Computed values

ordered Hf0.75Zr0.25O2 in No. 115 (-0.8% isotropic strain within the (110) plane) was studied in PBE, where its CBM effective mass equals 0.94 m_e.
ordered Al0.5In0.5GaO3 in No. 164 was studied in SCAN, where its CBM effective mass equals 0.27 m_e.
cadmium phosphide (CdP2) in No. 98 (shear strain of +1.5% between the [110] and [001] directions) was studied in WC, where its CBM effective mass equals 0.33 m_e.
Within r2SCAN, thallium copper bromide (TlCu2Br3) in No. 63 (at the lattice parameters of CsCu2Br3) is found to have a CBM effective mass of 0.52 m_e.
Within GFN1-xTB (tight binding), Ti3SnO8 in C2/m is found to have a CBM effective mass of 1.12 m_e.
SiO2 in No. 15 (ε_[100] = -1.5%, uniaxial) was studied in r2SCAN, where its CBM effective mass equals 0.54 m_e. In the lab, SiO2 (amorphous) shows an electron mass of 0.5 m_e (film, tunnelling effective mass, thermally grown thin oxide, Fowler-Nordheim tunnelling).
Within PBE, silver copper bromide (AgCuBr2) in No. 156 (+1% isotropic strain within the (0001) plane) is found to have a CBM effective mass of 0.15 m_e.
ordered Ga0.5AlIn0.5O3 in No. 146 (shear strain of +0.75% between the [1-100] and [0001] directions) was studied in PBEsol (remark: doubtful: the differences between the cells may be largely numerical noise or rounding), where its CBM effective mass equals 0.29 m_e.
ordered In0.5Al0.5Sb in No. 156 (ε_[11-20] = +2%, uniaxial) was studied in r2SCAN, where its CBM effective mass equals 0.12 m_e.
Within PBE+D3(BJ), CsP2BiSe6 in No. 4 (remark: doubtful) is found to have a CBM effective mass of 1.86 m_e.
Within LDA, MgZnSi2O6 in R3 is found to have a CBM effective mass of 0.40 m_e.
sodium zinc selenide (Na2ZnSe2) in No. 72 was studied in PBEsol, where its CBM effective mass equals 0.18 m_e.
GeSe2 in No. 72 was studied in r2SCAN+D3(BJ), where its CBM effective mass equals 0.48 m_e.
Ge2ZrSiO6 in P4/mmm was studied in PBEsol, where its CBM effective mass equals 0.21 m_e.
Within PBE+rVV10L, potassium sodium magnesium fluoride (KNaMgF4) in No. 107 (-2.4% isotropic strain within the (001) plane) is found to have a CBM effective mass of 0.57 m_e.
Within revPBE+D3, GaSBr in Pmmn (remark: doubtful) is found to have a CBM effective mass of 0.49 m_e.